Calculated properties

Task: estimate the HSE12 result for the (112̄0) Y₃AsS₂ surface (P3̄m1) (5.9 Å film).
Answer: electron work function 2.80 eV

Task: estimate the DFT (r2SCAN) result for the (010) Ti₅Ge surface (Cmmm) (19.1 Å film).
Answer: electron work function 4.59 eV

Task: estimate the rev-vdW-DF2 result for the (100) YGeS surface (I4/mmm) (3.7 Å film).
Answer: electron work function 4.70 eV

Task: estimate the hybrid DFT (HSE06) result for the (100) TiNi₂Cu surface (Pmmn) (8.3 Å film).
Answer: electron work function 4.47 eV

Task: estimate the SCAN+rVV10 result for Te-site Ga in a sheet of TeSe₂ (1 in 16).
Answer: electron work function 5.83 eV

Task: estimate the hybrid DFT (HSE06) result for the (010) Ta₃W₂Mo surface (Cmmm) (13.6 Å film).
Answer: electron work function 4.83 eV

Task: estimate the DFT (PBEsol) result for the (100) Ti₃Sn₂N₅ surface (C2/m) (5.0 Å film).
Answer: electron work function 3.82 eV

Q: What does DFT (r2SCAN) give for the (110) surface of SrLaAu3 (Cmcm) (7.9 Å film)?
A: The electron work function is 2.82 eV.

Q: What does r2SCAN+SOC give for the (112̄0) Ag₄Cu₃Al surface (R3m) (7.0 Å film)?
A: The electron work function is 4.21 eV.

Q: What does DFT (r2SCAN) give for the (110) surface of Hf2Au3Cu (P4mm) (9.8 Å film)?
A: The electron work function is 4.47 eV.

Task: estimate the DFT (r2SCAN) result for the (001) V₃W surface (Cmcm) (4.3 Å film).
Answer: electron work function 4.76 eV

Task: estimate the DFT (r2SCAN) result for the (101̄0) CaScSe₂ surface (R3̄m) (6.8 Å film).
Answer: electron work function 3.66 eV